Simulation summary

At the one-shot HSE06 on r²SCAN+rVV10 orbitals and geometries level, an unsupported (101) nanosheet comprising 5 cationic layers of t-Hf0.5Zr0.5O2 (P42/nmc) (Miller indices referred to a 3.6 × 3.6 × 5.2 Å cell, alternating Hf and Zr planes, 5 H2O adsorbed per 45 Å² cell on each surface) (remark: not checked against measurements; it may have no barrier to the lower form; only metastable) shows a formation energy relative to monoclinic P21/c bulk and gas-phase H2O at 0 K of 19.2 meV per cation.